Computed values

C2H6Hg [P2_1/c] was studied in r2SCAN+rVV10, where its effective mass of electrons equals 0.94 m₀. Within DFT (PBEsol), spinel ZnGa2O4 [Fd-3m] is found to have an effective mass of electrons of 0.24 m₀.